Calculated properties

## a shorted capacitor of polar (Pca21) Hf0.5Zr0.5O2 (001) between Ta-ended TaN(111) electrodes, 8 cation planes thick, ordered alloy, rock-salt TaN strained to fit the film, abrupt single-domain model, polarization counted from cubic fluorite, with 1/2 O removed for each outermost cation at its top interface, polarized away from the top interface, planes counted from the interface that the polarization points away from
r2SCAN+rVV10 results
remark: not checked against measurements; an electrode reconstructed
polar cation–anion offset (out of plane, cation plane no. 2): 0.29 Å
polar cation–anion offset (out of plane, cation plane no. 3): 0.31 Å
polar cation–anion offset (out of plane, cation plane no. 4): 0.31 Å
polar cation–anion offset (out of plane, cation plane no. 5): 0.31 Å
polar cation–anion offset (out of plane, cation plane no. 6): 0.32 Å
polar cation–anion offset (out of plane, cation plane no. 7): 0.31 Å